First-principles data

Within r²SCAN+rVV10, the band of the antisymmetric Hf-Cl stretch of Cl bonded to Hf (one mode per cell) at the reacting site before the step O-HfCl3* + tBuOH → O-HfCl2(OtBu)* + HCl (earlier: HfCl4 binds at O-H and loses Cl as HCl) on low-cristobalite SiO2(101) (single-silanol coverage: 4.9 nm⁻²) (1.6 nm² cell) (remark: such values missed their lab check in r2SCAN+rVV10; less sure, as it couples to atoms that were held) is found to have an ω_harm of 356 1/cm and a harmonic vibrational frequency upon H-to-D isotopic substitution of 353 1/cm.